Simulation summary

We ran r²SCAN on the V$_{\mathrm{O}}$-Zr$_{\mathrm{Sc}}$ associate in cubic Sc$_2$O$_3$ (space group Ia$\bar{3}$) (remark: at or just beyond a band edge in HSE06) and found that its transition level ε(2-/3-) measured from the VBM is 5.08 eV.
When an Ag$_{\mathrm{Bi}}$ center in AgBiSCl$_2$ (space group Cmcm) is calculated with r2SCAN with HSE06 band edges (remark: further charges may be stable), the transition level ε(0/1-) measured from the VBM is 0.01 eV, the transition level ε(0/1-) measured down from the CBM is 1.95 eV, the transition level ε(1-/2-) measured from the VBM is 0.03 eV and the transition level ε(1-/2-) measured down from the CBM is 1.93 eV.
When a Co$_{\mathrm{Cd}}$ center in CdS (space group P6$_3$mc) (Wyck. 2a, frac. coords. 0 0 0) is calculated with r2SCAN+rVV10 with HSE06 band edges (remark: further charges may be stable), the transition level ε(1+/0) measured from the VBM is 0.20 eV and the transition level ε(1+/0) measured down from the CBM is 1.98 eV.
We ran r2SCAN with HSE06 band edges on a F$_{\mathrm{O}}$ center in tetragonal PbTiO$_3$ (site multiplicity 1, Wyckoff letter b, coordinates 0.5, 0.5, 0.84) (remark: further charges may be stable) and found that its transition level ε(1+/0) measured from the VBM is 2.54 eV and its transition level ε(1+/0) measured down from the CBM is 0.52 eV.
We ran r2SCAN+rVV10 with HSE06 band edges on N on Se's site in BaCu2GeSe4 (space group P3121) (site 6c at 0.11 0.77 0.5) and found that its transition level ε(0/1-) measured from the VBM is 0.52 eV and its transition level ε(0/1-) measured down from the CBM is 1.15 eV.
When a V$_{\mathrm{Se}}$ center in GaPSeS$_3$ (space group P1) is calculated with r2SCAN with HSE06 band edges, the transition level ε(2+/1+) measured from the VBM is 0.60 eV, the transition level ε(2+/1+) measured down from the CBM is 2.53 eV, the transition level ε(1+/0) measured from the VBM is 0.83 eV, the transition level ε(1+/0) measured down from the CBM is 2.31 eV, the transition level ε(0/1-) measured from the VBM is 2.04 eV and the transition level ε(0/1-) measured down from the CBM is 1.09 eV.
We ran HSE on the Zr$_{\mathrm{Si}}$-C$_{\mathrm{O}}$ associate in α-quartz SiO$_2$ (remark: C_O–Zr_Si(+4) has rearranged away from the named sites; C_O–Zr_Si(+4) may not be converged; C_O–Zr_Si(+3) has rearranged away from the named sites; C_O–Zr_Si(+3) may not be converged; the host may rearrange around C_O–Zr_Si(+4); a lower state of C_O–Zr_Si(+4) may be missing) and found that its transition level ε(4+/3+) measured from the VBM is 0.33 eV and its transition level ε(4+/3+) measured down from the CBM is 7.45 eV.
We ran HSE on As on Si's site next to a vacancy of Si in 4H-SiC (space group P63mc) (remark: As_Si–v_Si(0) can rearrange into a lower defect; As_Si–v_Si can rearrange into a lower defect) and found that its transition level ε(0/1-) measured from the VBM is 1.86 eV and its transition level ε(0/1-) measured down from the CBM is 1.29 eV.
We ran r2SCAN with HSE06 band edges on a V$_{\mathrm{Zn}}$ center in Ag$_2$Zn$_3$F$_8$ (space group C2/m) (Wyck. 2a, frac. coords. 0 0 0) (remark: further charges may be stable) and found that its transition level ε(1-/2-) measured from the VBM is 2.81 eV and its transition level ε(1-/2-) measured down from the CBM is 0.79 eV.
We ran HSE on the Ti$_{\mathrm{Hf}}$-Al$_{\mathrm{Si}}$ associate in hafnon (HfSiO$_4$) and found that its transition level ε(1-/2-) measured from the VBM is 4.33 eV, its transition level ε(1-/2-) measured down from the CBM is 2.91 eV, its transition level ε(2-/3-) measured from the VBM is 6.77 eV and its transition level ε(2-/3-) measured down from the CBM is 0.47 eV.
When a S$_{\mathrm{F}}$ center in titanite-type CaAlSiO$_4$F is calculated with r2SCAN with HSE06 band edges (remark: further charges may be stable), the transition level ε(3+/1+) measured from the VBM is 1.75 eV, the transition level ε(3+/1+) measured down from the CBM is 5.51 eV, the transition level ε(1+/0) measured from the VBM is 2.52 eV, the transition level ε(1+/0) measured down from the CBM is 4.74 eV, the transition level ε(0/1-) measured from the VBM is 2.91 eV and the transition level ε(0/1-) measured down from the CBM is 4.36 eV.
We ran HSE on La vacancy in La2ZnPtO6 (space group P21/c) and found that its transition level ε(2-/3-) measured from the VBM is 0.80 eV and its transition level ε(2-/3-) measured down from the CBM is 2.54 eV.
When a Si$_{\mathrm{N}}$ center in YSi$_3$N$_5$ (space group P2$_1$2$_1$2$_1$) (Wyck. 4a, frac. coords. 0.18 0.7 0.7) is calculated with r2SCAN with HSE06 band edges (remark: further charges may be stable), the transition level ε(3+/2+) measured from the VBM is 1.24 eV, the transition level ε(3+/2+) measured down from the CBM is 3.91 eV, the transition level ε(2+/1+) measured from the VBM is 1.70 eV, the transition level ε(2+/1+) measured down from the CBM is 3.44 eV, the transition level ε(1+/1-) measured from the VBM is 2.86 eV and the transition level ε(1+/1-) measured down from the CBM is 2.29 eV.
We ran HSE on a Li$_{\mathrm{Mg}}$ center in MgGe$_2$O$_5$ (space group P$\bar{1}$) (remark: further charges may be stable) and found that its transition level ε(0/1-) measured from the VBM is 0.94 eV and its transition level ε(0/1-) measured down from the CBM is 3.72 eV.
We ran HSE on a Ni$_{\mathrm{Mg}}$ center in BaMg$_2$Sb$_2$ (space group P$\bar{3}$m1) and found that its transition level ε(0/1-) measured from the VBM is 0.60 eV and its transition level ε(0/1-) measured down from the CBM is 0.76 eV.
When a Tb$_{\mathrm{Sr}}$ center in Sr$_2$ZrO$_4$ (space group Pbam) is calculated with r2SCAN with HSE06 band edges (remark: further charges may be stable; 4f levels left out), the transition level ε(1+/0) measured from the VBM is 4.61 eV and the transition level ε(1+/0) measured down from the CBM is 0.50 eV.